zincblende GaAs (space group F-43m), (110) surface plane, 22.4 Å film
functional: HSE06@PBE
calculated bandgap: 1.12 eV
experiment: bulk GaAs (F-43m): band gap = 1.4 eV (300 K)